Calculated properties

formula  system  method  remark  ε(0/-1) − E$_{VBM}$, SnO [eV]  energy from the 0/-1 defect transition level up to the SnO CBM [eV]  (0/-1) charge transition level above the a-Al$_2$O$_3$ VBM [eV]  E$_C$ − E$_t$ (0/-1, a-Al$_2$O$_3$) [eV]
interstitial H near the interface of amorphous Al2O3 on SnO(001)  5.3 Å into the SnO from interface 2, bonded to 1 O at charge +1, bonded to 2 Sn at charge -1  HSE06+D3(BJ)  one site in one model; a metastable level; this method missed its lab check  0.23  0.01  3.47  1.97